WV3N4 [Pmm2], cell parameters taken from WMo3N4 by DFT (r2SCAN) -> DOS within ~0.2 eV of E_F 0.426 states/eV per atom
CoNiCu8 [P2/m] by DFT (PBEsol) (remark: without LO-TO splitting) -> highest Γ-point phonon frequency 279 cm-1
In2SeI4 [I4/mmm] by optB88-vdW -> c13 6.27 GPa, c33 20.70 GPa, c44 5.08 GPa, Poisson's ratio from the Hill-averaged bulk and shear moduli 0.293, longitudinal acoustic velocity (polycrystalline average) 2.184 km s⁻¹, v_t (polycrystal) 1.181 km s⁻¹
BaYIn2 [P4/mmm] by AM05 (remark: doubtful: it includes the strain energy of another functional's geometry) -> enthalpy of formation -0.47 eV per atom